Calculated properties

formula & space group & case & theory & remark & result \\
\hline
In2Sb2S3Te2Se & - & sheet & AM05 & doubtful & ionization potential 4.8 eV \\
Sc2Ru3Ni3C2 & P-4m2 & - & MACE-MPA-0 (machine-learned potential) & - & volume 13 Å³ per atom \\